Computed values

Within rev-vdW-DF2, the band of the symmetric Si-H stretch of SiH3 bonded to Si (one mode per cell) at the reacting site before the step Si2H5* → SiH* + SiH4(g) (at two bonded surface atoms (Si-Si2H5 and Si-H)) on otherwise hydrogen-terminated Si(110) surface (1.3 nm² cell) is found to have a harmonic wavenumber of 2132 cm-1. The carbon–vacancy complex (C(Si)–V(O)) in low quartz (SiO2) (charge +2, C1 symmetry, local vibrational mode: the 2nd highest of 2 found about its light atoms) was studied in DFT (r2SCAN) (remark: its lab check passed, but had no case like this; further local modes may be missing), where its harmonic wavenumber equals 1490 cm-1 and its harmonic wavenumber (¹³C in place of ¹²C at the defect's C) equals 1451 cm-1.